First-principles data

Task: estimate the PBEsol ΔSCF on r2SCAN+rVV10 geometries result for a C atom (bonded to 2 O and C) of intact adsorbed acetic acid on bare amorphous Al2O3 (coverage 0.90 per nm²) (remark: one small patch, and a learned potential made the glass; at best metastable, as a reacted form is lower; less sure, as electrons probably drifted into a level that the hole pulls down).
Answer: core-level C 1s binding energy (from the vacuum level of the adsorbate-free surface, calibrated to one measured line) 295.59 eV

Q: What does r2SCAN ΔSCF on r2SCAN+rVV10 geometries give for a C atom (bonded to 3 H and Ga; one of 3 alike) of intact adsorbed GaMe3 on (0001)-oriented β-Si3N4 with surface concentrations of 6.0 × 10¹⁴ OH/cm² and 6.0 × 10¹⁴ NH/cm² (surface coverage 0.67 nm⁻²) (remark: its lab check passed, but had no case like this; the surface is metastable, as it has a lower form)?
A: The core-level C 1s binding energy (from the vacuum level of the adsorbate-free surface, calibrated to one measured line) is 288.80 eV.